DFT results

Task: estimate the PBEsol result for monoclinic Ca₂MnO₆Sb in C2/m (remark: not the ground state; doubtful: the gap is so narrow that the bands may be inverted).
Answer: average electron effective mass 0.78 mₑ

Q: What does MACE-MPA-0 (machine-learned potential) give for rhombohedral CN₄Nb₅ in R3̄m?
A: The heat of formation is -0.9 eV/atom.

Q: What does PET-MAD-S 1.6 (machine-learned potential) give for tetragonal Al₂N₄SiZn in I4̄2m?
A: The elastic stiffness coefficient c44 is 187.7 GPa, the Hill-averaged Poisson ratio is 0.232, the longitudinal acoustic velocity (polycrystalline average) is 9.494 km s⁻¹, the transverse acoustic velocity v_T in polycrystalline form is 5.610 km s⁻¹ and the elastic Debye temperature θ_D is 849.6 K.

Q: What does r2SCAN+D3(BJ) give for C6H4O4 in P21/c?
A: The heat of formation is -0.2 eV/atom.

Task: estimate the mBEEF result for tetragonal Al₂Co₂Y in I4/mmm.
Answer: cell volume per atom 16 A^3/atom

Task: estimate the HSE06 result for rhombohedral Al₁₂CuPt in R3̄.
Answer: theoretical bandgap energy 0.0 eV

Task: estimate the r²SCAN result for trigonal AuCu₃Sn₄ in P3̄m1 (-0.5% axial strain in the [112̄0] direction).
Answer: theoretical bandgap energy 0.0 eV

Q: What does r2SCAN+rVV10 give for triclinic C₂N₂Se₂Sn in P1̄ (1 GPa)?
A: The length of lattice vector a is 4.845 Å, the unit-cell parameter b is 5.785 Å, the unit-cell edge length c is 10.20 Å, the calculated density is 3.922 g/cm³, the average nearest-neighbor distance is 1.494 Å and the d_min(Sn–first shell) is 2.204 Å.

Q: What does HSE06 give for monoclinic CuF₆Zr in P2/c?
A: The largest on-site spin moment is 0.875 μB.

Task: estimate the vdW-DF2 result for orthorhombic Au₂V in Cmcm (+1.2% isotropic strain within the (010) plane).
Answer: density of states within about 0.4 eV of the Fermi energy 0.866 states/eV per atom and largest on-site spin moment 2.238 μB

Q: What does r2SCAN-L give for tetragonal GaTi₃ in I4/mmm (+2% isotropic strain within the (001) plane)?
A: The density of states within about 0.2 eV of the Fermi energy is 0.944 states/eV per atom and the Fermi velocity averaged over the Fermi surface is 2.349 10⁵ m/s.

Task: estimate the SevenNet-0 (machine-learned potential) result for tetragonal CoFeTa₄V₂ in P4/mmm.
Answer: heat of formation -0.2 eV/atom